Simulation summary

Compound & Symmetry & System & experiment & Method & Remark & Result \\
\hline
Pt2NbCd & P4/mmm & - & - & DFT (PBEsol) & - & N(E) within ~0.2 eV of E_F 0.407 states/eV per atom \\
Nb3Ru & Fm-3m & - & - & DFT (r2SCAN) & - & N(E) within ~0.2 eV of E_F 0.560 states/eV per atom; average Fermi velocity 5.475 10⁵ m/s \\
Zn2AgSc & Fm-3m & - & - & DFT-LDA & - & N(E) within ~0.2 eV of E_F 0.354 states/eV per atom; average Fermi velocity 5.981 10⁵ m/s \\
Pd4TiW & P4/mmm & - & - & hybrid DFT (HSE06) & - & N(E) within ~0.2 eV of E_F 0.635 states/eV per atom \\
ordered Sn0.5Ge0.5P0.5As0.5 & R3m & keeping the ZnGePAs lattice & - & r²SCAN+SOC & - & N(E) within ~0.2 eV of E_F 0.587 states/eV per atom; average Fermi velocity 7.081 10⁵ m/s \\
MoP & Cmcm & keeping the CrP lattice & - & rev-vdW-DF2 & - & N(E) within ~0.2 eV of E_F 0.468 states/eV per atom; average Fermi velocity 5.940 10⁵ m/s \\
NiPtSr & Imma & - & - & DFT (r2SCAN) & - & N(E) within ~0.2 eV of E_F 0.771 states/eV per atom \\
Cu4AuLa & F-43m & - & - & r²SCAN+SOC & - & N(E) within ~0.2 eV of E_F 0.460 states/eV per atom \\
In3Pd2 & P-3m1 & ε_[0001] = -2.4%, uniaxial & - & optB88-vdW & - & N(E) within ~0.2 eV of E_F 0.327 states/eV per atom; E_strained − E_unstrained 4.058 meV/atom; σ (uniaxial, tension positive) -2.698 GPa \\
Ga2ZnNiLa & I-4m2 & - & - & DFT (r2SCAN) & - & N(E) within ~0.2 eV of E_F 0.713 states/eV per atom \\
Sn2Cu2Ag & P-6m2 & - & - & hybrid DFT (HSE06) & - & N(E) within ~0.2 eV of E_F 0.314 states/eV per atom \\
Pb2HgSnSe4 & P2/m & - & - & optPBE-vdW & - & N(E) within ~0.2 eV of E_F 0.141 states/eV per atom \\
ordered Mg0.2Zn0.8 & I4/m & keeping the MgAl4 lattice & - & BLYP & - & N(E) within ~0.2 eV of E_F 0.385 states/eV per atom \\
AgRh2Ru & P4/mmm & - & - & HSE12s & - & N(E) within ~0.2 eV of E_F 0.736 states/eV per atom; average Fermi velocity 5.582 10⁵ m/s \\
NiW & P4/mmm & keeping the WIr lattice & - & OFR2 & - & N(E) within ~0.2 eV of E_F 1.051 states/eV per atom; average Fermi velocity 3.565 10⁵ m/s; maximum atom-resolved spin moment 0.000 Bohr magnetons \\
SrSi2 & P63mc & on the lattice of BaSi2 & - & r²SCAN+D3(BJ) & - & N(E) within ~0.2 eV of E_F 0.129 states/eV per atom \\
RhSc3Y3Si2 & P-62m & - & - & DFT-LDA & - & N(E) within ~0.2 eV of E_F 1.142 states/eV per atom \\
CrS & P63/mmc & on the lattice of CrSe & unstrained CrS (monoclinic, C2/c): ordered moment 3.4 μB (for Cr, neutron diffraction) & r²SCAN+SOC & - & N(E) within ~0.2 eV of E_F 0.434 states/eV per atom; maximum atom-resolved spin moment 3.902 Bohr magnetons; largest orbital moment magnitude on any atom 0.021 Bohr magnetons \\
CuAl & P6/mmm & +2.4% strain along the [1-100] axis, no transverse cell relaxation & - & WC & - & N(E) within ~0.2 eV of E_F 0.312 states/eV per atom \\
InPd3 & Pm-3m & - & - & DFT (r2SCAN) & - & N(E) within ~0.2 eV of E_F 0.738 states/eV per atom; polarization-averaged intraband plasma energy 5.406 eV; product of resistivity and electron mean free path, averaged over directions 9.966 10⁻¹⁶ Ω m² \\
Au6LiAg & Cmmm & +0.75% uniaxial strain along [010] & - & DFT (PBEsol) & - & N(E) within ~0.2 eV of E_F 0.263 states/eV per atom; E_strained − E_unstrained 0.149 meV/atom; σ (uniaxial, tension positive) 0.480 GPa \\
Pb2PtCaO6 & Cmmm & pressurized to 5 GPa & - & DFT (r2SCAN) & doubtful & N(E) within ~0.2 eV of E_F 0.138 states/eV per atom \\
BiSnPd4 & F-43m & - & - & r²SCAN+SOC & - & N(E) within ~0.2 eV of E_F 0.905 states/eV per atom \\
CSi3Ge4 & P3m1 & - & - & DFT (PBEsol) & - & N(E) within ~0.2 eV of E_F 0.112 states/eV per atom \\